* wurtzite GaN (P63mc), Fe on Ga's site next to Sn on Ga's site, charge +1, spin 5/2, about Cs symmetry: r2SCAN on HSE06 geometries net spin magnetization summed over all Fe sites 3.99 electrons, net spin magnetization summed over all Ga sites 0.12 electrons, net spin magnetization summed over all N sites 0.88 electrons, net spin magnetization summed over all Sn sites 0.01 electrons
* β-Ga₂O₃, (Fe_Ga + Mg_Ga) complex, q = +1, S = 3/2, 6-fold and 6-fold coordinated Ga sites with mean O–Ga distances of 2.00 and 2.00 Å, approximate C1 symmetry: PBEsol on HSE06 geometries (remark: the ground state is unsure) net spin magnetization summed over all Fe sites 2.21 electrons, net spin magnetization summed over all Ga sites 0.03 electrons, net spin magnetization summed over all Mg sites 0.01 electrons, net spin magnetization summed over all O sites 0.75 electrons